With r²SCAN+rVV10, we obtain for a neutral missing tellurium atom (VTe) (next to 3 Ni and 1 Ti) in TiNi2Te3 [P21/m] (24-atom cell, μ_i = μ_i(pure element)) a defect formation enthalpy ΔH_f of 2.97 eV.